Zn2Ag4Si2Se3S5 [P1], +4.5% axial strain in the [100] direction / GW (G0W0@r2SCAN) / computed band gap: 2.35 eV
Rb2NaLiS2 [P-4m2], on the lattice of K2NaLiS2 / HSE06 / computed band gap: 4.12 eV
ZnTi4 [I4/mmm], +1.2% (100) biaxial strain / r2SCAN+D3(BJ)-ATM / computed band gap: 0.00 eV
Na2KPO4 [I-42m] / PBEsol+D3(BJ) / computed band gap: 4.59 eV